Q: What does transition-state theory on HSE06-D3(BJ)//r2SCAN+rVV10 give for the reaction SiH4(g) + Cl* → H* + SiH3Cl(g) (exchange with a surface group; the two bonds swap partners) at a surface Si atom on Cl-terminated Si(001)-(2×1) under −1.5% in-plane strain (2.29 nm² slab cell) (remark: not checked against measurements)?
A: The log10 of the reaction rate per free site in s⁻¹ from the gas at 1 Torr and 400 °C is -8.1, the log10 of the reaction rate per free site in s⁻¹ from the gas at 1 Torr and 600 °C is -5.5, the log10 of the reaction rate per free site in s⁻¹ from the gas at 1 Torr and 800 °C is -3.9 and the log10 of the reaction rate per free site in s⁻¹ from the gas at 1 Torr and 1000 °C is -2.7.